beta-Pb3V2O8: theory against experiment

Static dielectric constant
- calculated, r²SCAN: 46.6
- experiment: 30 (ceramic, 298 K, approximate value)

Formation energy
- calculated, r²SCAN+rVV10: -2.107 eV/atom
- calculated, r²SCAN: -2.076 eV/atom
- calculated, HSE06: -1.915 eV/atom
- experiment: -2374 kJ/mol, or -1.893 eV/atom (formation enthalpy, 298 K)
- experiment: -567.7 kcal/mol, or -1.894 eV/atom (formation enthalpy, powder, 298.15 K, from the elements, solution calorimetry)